First-principles data

formula  theory  result
oxygen on the (111) face of aluminum subjected to -3% strain  HSE06 (VASP, free layers: 2, k points: 18, layers: 4)  oxygen adsorption energy (θ = 1/4 ML) -4.31 eV; differential O adsorption energy from 1/4 to 1/2 ML -4.40 eV; work-function change Δφ at 1/4 monolayer -0.06 eV
(10-12) GB in Ru with C occupying interstitial site 1 and O substituting for Ru at the expanded site  LDA (SIESTA, on a learned potential's structure, single-ζ)  specific resistance AR 0.946 fΩ m²
arsenic impurity occupying silicon site 4 in plane 4, surrounded by 4 Si, at an amorphous Ti0.50Si0.50 contact on silicon (sample 26)  r2SCAN (our DFT code, unrelaxed, k points: 4)  energy of segregation from the bulk -0.15 eV; electron barrier height shift -0.392 eV
phosphorus substituted for silicon at site 5 (next to 1 Ti and 2 Si) in atomic layer 1 of wide sample 5 of an amorphous Ti0.50Si0.50 contact on silicon  r²SCAN  change in volume relative to the undoped structure 3.27 Å³; residual energy (dopant removed) -0.00034 eV; magnitude of the volume change remaining once the dopant is removed 0.32 Å³
O2 with 1/2 ML coadsorbed O on a single-layer Rh film on Ir(111)  BEEF-vdW (VASP, free layers: 2, k points: 12, layers: 4, spin orbit: False)  activation energy for O2 dissociation 0.41 eV; dissociative chemisorption energy ΔE_diss of O2 -1.52 eV; surface work function (WF) before interaction with the incident O2 6.52 eV
O adsorbed on monolayer Nb on W(110)  r2SCAN (VASP, free layers: 3, k points: 12, layers: 6, spin orbit: False)  oxygen adsorption energy (θ = 1/4 ML) -5.03 eV; differential O adsorption energy from 1/4 to 1/2 ML -4.59 eV; differential O adsorption energy from 1/2 to 1 ML -3.73 eV
a Σ11(332) grain boundary in Mo with C in hole 1  r²SCAN  ΔE_seg per defect -2.21 eV; EGB 0.42 J/m^2; excess free volume 0.407 Å; specific resistance AR 0.981 fΩ m²
a Σ13(510) grain boundary in Cu with C in hole 1 and O for its roomy atom and its tight atom taken out  r2SCAN (VASP, on a learned potential's structure, cutoff ev: 450, mesh ang: 32)  ΔE_seg per defect -0.81 eV
Rh Σ5(210) GB + B_i (site 1) + P_Rh (loose site)  r2SCAN (VASP, on a learned potential's structure, coarse mesh)  ΔE_seg per defect -1.25 eV
Sn_Si impurity at film site 10 in wide sample 10 of the Si/a-Ti0.50Si0.50 interface (local coordination 4 Ti + 3 Si)  HSE06 + SOC  energy of segregation from the bulk -0.5 eV; electron barrier height shift -0.02 eV
reaction of F3Si–OSiF3 with HF and H2O  CCSD(T) at the basis limit  E_act 0.178 eV; energy change of the reaction -0.150 eV
indium impurity occupying silicon site 1 in plane 2, surrounded by 4 Si, at an amorphous Ti0.33Si0.67 contact on silicon (sample 2)  a tunnelling model on r2SCAN (VASP, relaxed)  log₁₀ of the contact resistance-area product in Ω·cm² -9.11
(11-23) grain boundary in Ru with its roomy atom taken out and O for its tight atom  r2SCAN (VASP, on a learned potential's structure, cutoff ev: 450, mesh ang: 32, semicore: True)  ΔE_seg per defect -1.25 eV; EGB 2.07 J/m^2
Si migration along the O-Si⁴⁺-O path at the Si(001)/SiO2 interface under -3.0% strain (model B, around site 1, Si-O-Si angles 123° and 150°)  HSE06 (VASP, on relaxed structures, cutoff ev: 550, fock grid: Normal, hybrid on mesh: True)  ΔE of the hop -0.840 eV
Σ17(530) CSL boundary in Mo (second configuration) missing one host atom each at the expanded and compressed sites  r2SCAN (our DFT code, on a learned potential's structure, mesh ang: 45)  ΔE_seg per defect -3.20 eV; EGB 2.088 J/m^2
Se for Ge in plane 4 (site 3, with 1 Ge and 3 Si as neighbours) at a contact of amorphous Ti0.33(Si,Ge)0.67 on Si0.5Ge0.5, sample 4  r2SCAN (our DFT code, on VASP's structure)  energy of segregation from the bulk -0.18 eV; electron barrier height shift -0.386 eV
oxygen on a monolayer of Al on W(110)  the mean of r2SCAN and BEEF-vdW  oxygen adsorption energy (θ = 1/4 ML) -4.50 eV; differential O adsorption energy from 1/4 to 1/2 ML -4.30 eV; differential O adsorption energy from 1/2 to 1 ML -5.00 eV; work-function change Δφ at 1/4 monolayer 0.05 eV; O–surface stretching frequency at 1/4 ML 454 cm-1; swap energy of the two topmost layers of the oxygen-covered surface 1.1 eV per atom
Se for Si in plane 3 (site 5, with 4 Si as neighbours) at a contact of amorphous Ti0.50Si0.50 on Si, wide sample 7  HSE06 + SOC  energy of segregation from the bulk -1.40 eV; electron barrier height shift -0.246 eV
a Σ3(112) grain boundary in W with N in hole 1  r2SCAN (our DFT code, on a learned potential's structure, mesh ang: 32, spin orbit: True)  ΔE_seg per defect -1.93 eV; EGB -1.66 J/m^2
oxygen on the (111) face of iridium subjected to -1.3% strain  BEEF-vdW (VASP, free layers: 2, k points: 12, layers: 6, spin orbit: False)  oxygen adsorption energy (θ = 1/4 ML) -1.56 eV; O–surface stretching frequency at 1/4 ML 493 cm-1
(10-11) GB in Ru with P inserted in interstice 1  r²SCAN  ΔE_seg per defect -0.64 eV; EGB -0.21 J/m^2; excess free volume 1.04 Å
P_Si in the film at the a-Ti0.50(Si,Ge)0.50/Si0.5Ge0.5 interface (sample 15, site 2, neighbors: 1 Ti, 2 Ge, 2 Si)  r²SCAN  change in volume relative to the undoped structure -1.94 Å³; residual energy (dopant removed) 0.0011 eV; magnitude of the volume change remaining once the dopant is removed 0.44 Å³
oxidative addition of the H3CH2Si–NH2 bond to Al(CH3)  CCSD(T) at the basis limit  activation barrier for insertion 38.86 kJ mol⁻¹; reaction energy ΔE -151.04 kJ mol⁻¹
Al for Si in plane 3 (site 1, with 2 Ge and 2 Si as neighbours) at a contact of amorphous Ti0.50(Si,Ge)0.50 on Si0.5Ge0.5, sample 2  r²SCAN  change in volume relative to the undoped structure -2.47 Å³; residual energy (dopant removed) 0.00074 eV; magnitude of the volume change remaining once the dopant is removed 0.24 Å³
oxygen on Rh_ML/Pt(111) exposed to 3 L O2 at 350 K  the mean of r2SCAN and BEEF-vdW  differential adsorption energy ΔE_diff of the last O adatoms -1.99 eV; E_ads,avg(O) -2.44 eV
atomic oxygen on the Rh(111) surface following a 1000 L O2 exposure at 250 K  the mean of r2SCAN and BEEF-vdW  differential adsorption energy ΔE_diff of the last O adatoms -1.39 eV; E_ads,avg(O) -1.69 eV
oxygen on +0.5%-strained Ir_ML/Pd(111)  r2SCAN (VASP, four layers)  oxygen adsorption energy (θ = 1/4 ML) -2.37 eV; work-function change Δφ at 1/4 monolayer 0.11 eV
oxygen on Ti(0001) at +1% strain  the mean of r2SCAN and BEEF-vdW  oxygen adsorption energy (θ = 1/4 ML) -6.10 eV; differential O adsorption energy from 1/4 to 1/2 ML -5.80 eV; differential O adsorption energy from 1/2 to 1 ML -5.03 eV; work-function change Δφ at 1/4 monolayer -0.19 eV; O–surface stretching frequency at 1/4 ML 459 cm-1; swap energy of the two topmost layers of the oxygen-covered surface 0.00 eV per atom
a Σ13(510) grain boundary in Cu with S for its tight atom  r2SCAN (CP2K, on a learned potential's structure, mesh ang: 28, transmission mesh ang: 130)  specific resistance AR 0.434 fΩ m²
Ga migration along Si²⁺-O-Si²⁺ at a thick Si(001)/SiO2 interface (model E, across site 19, Si-O-Si angle 150°)  HSE06 (VASP, on a learned potential's structure, mesh: 2)  form. energy w.r.t. the atom in c-Si 3.43 eV
wide sample 7 of the contact of amorphous Ti0.50Si0.50 on silicon with Si replaced by B at plane 4, site 8 (4 Si neighbours)  r²SCAN  change in volume relative to the undoped structure -12.4 Å³; residual energy (dopant removed) 0.0012 eV; magnitude of the volume change remaining once the dopant is removed 0.32 Å³
the insertion of SiHCl into H3Si-NH2  CCSD(T) at the basis limit  E(separated reactants) − E(complex) 86.44 kJ mol⁻¹; activation barrier for insertion -20.66 kJ mol⁻¹; reaction energy ΔE -201.64 kJ mol⁻¹